Computed values

formula; symmetry; system; functional; theoretical widest band gap in the vicinity of the Fermi level [eV]; theoretical HOMO-LUMO energy gap ΔEHL [eV]
Ca5MgS6; C2/m; neutral Li interstitial, 36-atom cell; HSE06; 3.504; 0.000
magnesium aluminate; Cmcm, no. 63; S_O center (next to 4 Al), 4.17% S-doped; evGW0@PBEsol; 7.101; 7.101
Sn4PtS8Se2; P3m1, no. 156; -; SG4; 0.238; 0.238
K2S2O5; P21/m, no. 11; neutral V_S center (next to 2 O), 36-atom host supercell; r²SCAN+D4; 3.263; 3.263